First-principles data

Calculations on Cr3In3Fe2Hg4O16 [R-3m, No. 166] (temperature: 300, mass of: Hg, mass: 65.0) with Boltzmann equation in r²SCAN+U, with Hg's mass set to 65 (remark: without scattering by spins) yield a κl,avg (300 K, BTE, r2SCAN+U, mass of one element modified) of 4.24 W/m-K and a mean lattice thermal conductivity κl at 300 K with all elements monoisotopic and one assigned a different mass (Boltzmann transport, r2SCAN with a Hubbard U) of 4.25 W/m-K.